First-principles data

* monoclinic K₁₁Bi₅O₁₂ (space group No. 8): HSE06 computed bandgap 1.89 eV
* orthorhombic AlNbO₃ (space group No. 29): HSE06 computed bandgap 1.79 eV